Calculated properties

| crystal | space group | system | method | remark | result |
|---|---|---|---|---|---|
| tetragonal MgTa2O6 (magnesium tantalate) | P42/mnm, #136 | Ta 4f core electrons, reference: tantalum, in space group 229 | r2SCAN meta-GGA | - | core-level-to-VBM binding energy difference 24.01 eV; XPS chemical shift 2.41 eV; core-level shift excluding final-state screening 0.58 eV; core-hole screening contribution to the binding energy shift 1.83 eV |
| trigonal Cr2Se3 (dichromium triselenide) | P-31c, #163 | - | r2SCAN meta-GGA | - | one-dimensional r.m.s. amplitude of vibration of chromium atoms at 0 K 0.043 Å; one-dimensional r.m.s. amplitude of vibration of selenium atoms at 0 K 0.040 Å |
| Sr2ZnAsP | Cmc21 | at 300 K | r²SCAN+rVV10 | - | median speed of the phonons responsible for heat conduction along the hardest heat-flow direction 1.9 km s⁻¹; median phonon scattering time for heat-carrying modes in the direction of poorest heat conduction 7.1 ps |
| Ag3TiF7 | R3m | electrons | HSE06+SOC | - | S at carrier concentration 1e+18 cm⁻³ and T = 600 K -538 uV/K; S at carrier concentration 1e+19 cm⁻³ and T = 600 K -341 uV/K; S at carrier concentration 1e+20 cm⁻³ and T = 600 K -159 uV/K; S at carrier concentration 1e+21 cm⁻³ and T = 600 K -41 uV/K |
| tetragonal Cr2ScAgO8 | I-4m2, #119 | - | r2SCAN meta-GGA | - | mean longitudinal optical phonon energy 48 meV |
| rhombohedral AgTaO3 (silver tantalate) | R-3c, #167 | - | r2SCAN meta-GGA | has imaginary modes; without LO-TO splitting | highest Γ-point phonon frequency 927 cm^-1 |
| monoclinic Hg2SrO2Cl2 | P21/c, #14 | at T = 300 K | r2SCAN meta-GGA | - | cutoff frequency for 50% of the phonon heat transport in 100 nm grains 29 cm^-1; cutoff frequency for 90% of the phonon heat transport in 100 nm grains 106 cm^-1 |
| monoclinic AuAgSr2O4 | C2/m, #12 | p-type carriers | r²SCAN+SOC | - | S at carrier concentration 1e+18 cm⁻³ and T = 600 K 740 uV/K; S at carrier concentration 1e+19 cm⁻³ and T = 600 K 542 uV/K; S at carrier concentration 1e+20 cm⁻³ and T = 600 K 345 uV/K; S at carrier concentration 1e+21 cm⁻³ and T = 600 K 160 uV/K |